[DFT (r2SCAN)] pyrochlore iridate Y2Ir2O7, Sb incorporated on the Ir sublattice, 1 in 8: mean density of states in a window of roughly ±0.4 eV centred on EF = 0.355 states/eV per atom
[DFT (r2SCAN)] PuRu in Pm-3m, (110) surface, 7.0 Å film (remark: doubtful): mean density of states in a window of roughly ±0.2 eV centred on EF = 1.635 states/eV per atom, degree of spin polarisation around EF = 55.16 %, largest local spin magnetic moment μ_spin = 5.278 Bohr magnetons
[r2SCAN+D4] CsO3Br(11-20) surface in R3m, 12.9 Å film: specific surface energy = 0.27 J/m^2
[PET-OMat-S (machine-learned potential)] sodium silver thallium fluoride Na2AgTlF6 in R3, In incorporated on the Tl sublattice, 1 in 4: substitutional energy = -2.78 eV
[rMS-RPBEl] PdIn4 intermetallic in P4/nbm, (101) slab, 8.5 Å film (remark: doubtful: it includes the strain energy of another functional's geometry): specific surface energy = 0.56 J/m^2
[N12] CsZnCd3PAs2 in Fmmm: atomic volume = 25.4 Å3/atom
[hybrid DFT (HSE06)] Ca2PtPd intermetallic in Fm-3m, Li incorporated on the Pd sublattice, 1 in 8: mean density of states in a window of roughly ±0.4 eV centred on EF = 0.237 states/eV per atom
[HISS] TlSe-type In0.5Ga0.5Te(100) surface in I4/mcm, 16.5 Å film (remark: doubtful: it includes the strain energy of another functional's geometry): specific surface energy = 0.15 J/m^2
[DFT (r2SCAN)] Ag8Ga2Sb in C2/m: atomic volume = 17.8 Å3/atom
[hybrid DFT (HSE06)] Sc5Si2Te in Fmmm: mean density of states in a window of roughly ±0.4 eV centred on EF = 0.882 states/eV per atom
[DFT-PBEsol] Pt2Ag intermetallic, (11-20)-oriented slab, about 12 Å thick ({110} on the underlying cubic axes), with Li for the outermost Ag: electron work function = 4.51 eV
[r2SCAN+SOC] Ga6PAs2Sb3 in Cm, neutral Sb interstitial, 36-atom cell, from the pure elements (remark: doubtful: it includes the strain energy of another functional's geometry): formation enthalpy = 3.64 eV